Simulation summary

[r²SCAN] rhombohedral Ba2RhPd (R3m), +0.75% axial strain in the [1-100] direction: lowest zone-centre optic mode frequency (negative when imaginary) = 47.82 cm^-1
[r²SCAN] InB3N4 (Cm): theoretical lowest direct bandgap = 0.949 eV
[HSE] tetragonal Mg2Sc3Ag (P4/mmm): lowest zone-centre optic mode frequency (negative when imaginary) = 87.69 cm^-1
[PET-MAD-S 1.6 (machine-learned potential)] rhombohedral Na3HgF6 (R3): V/N = 14 Å^3/atom
[WC] Rb2AuCl (Cmcm): V/N = 35 Å^3/atom
[HSE] monoclinic MgCd2HgTe4 (Pm): V/N = 35 Å^3/atom
[r²SCAN] trigonal NaPbIrH6 (P3m1): static dielectric constant κ = 26
[PET-MAD-S 1.6 (machine-learned potential)] Cs2HgGeCl6 (Fm-3m): lowest zone-centre optic mode frequency (negative when imaginary) = 36.73 cm^-1